Within r2SCAN+rVV10, NaBr·2H2O in P21/c, #14 is found to have an electron affinity of an isolated layer of 1.52 eV, an out-of-plane distance between a layer's outermost nuclei of 4.65 Å, a d_interlayer (bulk) of 5.92 Å and a min. interlayer contact length of 2.35 Å.
NaH2SeI in Pmma, #51 was studied in r2SCAN+rVV10, where its electron affinity of an isolated layer equals 1.63 eV, its out-of-plane distance between a layer's outermost nuclei equals 6.65 Å, its d_interlayer (bulk) equals 6.82 Å and its min. interlayer contact length equals 2.79 Å.